Computed values

Crystal, Symmetry, Case, Theory, Remark, Result
Fe-doped rocksalt GaN with 4.17% of the cation sites substituted, -, "fully relaxed, single Ga₄₆Fe₂N₄₈ SQS", r²SCAN+rVV10, -, mean Bader charge of Ga 1.76 e; mean Bader charge of Fe 1.62 e; mean Bader charge of N -1.76 e
tetragonal Os₂Al₃, #139, "free-standing (101) slab, 1.88 nm thick,, 31 atomic layers, symmetric Al termination, as-cut d_12 = 0.59 Å to the subsurface Al layer", RPBE on rescaled r²SCAN geometries, this method missed its lab check on elements' work functions, work function 3.86 eV
tetragonal Lu₂Au₂In, #127, -, LAK, not checked against measurements; the lattice has imaginary phonons at 295 K in one or more functionals, Fermi surface area summed over both spins 18.8 Å⁻²; mean Fermi velocity 6.44 ×10⁵ m/s; density of states at the Fermi level 0.471 states/(eV atom)
cubic AuAl₂, #225, "B bound to the Au vacancy, vacancy creation plus B insertion beside 8 Al, B₂H₆ dissociating to supply B and give off H₂, removed Au at the pure element's chemical potential", r²SCAN+rVV10 on rescaled r²SCAN geometries, not checked against measurements, solution energy (without zero-point energy) 1.99 eV; solution energy (with zero-point energy from r2SCAN) 1.61 eV